First-principles data

RbGeO6I (space group P312), neutral Ge self-interstitial (Ge_{i}), 27-atom supercell by HSE06 => theoretical widest gap near the Fermi level 3.402 eV, theoretical gap between filled and empty levels 3.402 eV
trirutile-type NiTa2O6, (001) facet, t_film = 13.5 Å by PBEsol => largest spin moment on one atom 1.552 μB
SrTiF6 (space group Fm-3m), substitutional In on the Ti site (In_{Ti}), sublattice concentration 1/4 by EV93 => net spin moment of the cell 0.990 μB, largest spin moment on one atom 0.110 μB
Mg4Y5Zn (space group P4/mmm), (101) surface, 10.8 Å film by r2SCAN => surface energy 1.12 J/m²
BiCrF6 (space group R-3), neutral antisite Bi on the Cr sublattice (Bi_{Cr}), pure-element reservoirs, 32-atom supercell by r2SCAN (remark: doubtful) => defect formation energy 2.57 eV
Pd9Ag2Sn (space group P4/mmm), substitutional Cd on the Sn site (Cd_{Sn}), sublattice concentration 1/4 by r2SCAN+D3(BJ)-ATM => substitution energy 0.81 eV
FePt3Ga (space group C2/c), (001) facet, t_film = 4.4 Å by HSE06 => work function 5.07 eV
Zr3NbC2N2 (space group P-6m2), neutral C-site vacancy (V_{C}), 32-atom supercell by PBEsol => density of states within about 0.4 eV of the Fermi level 0.312 states/eV per atom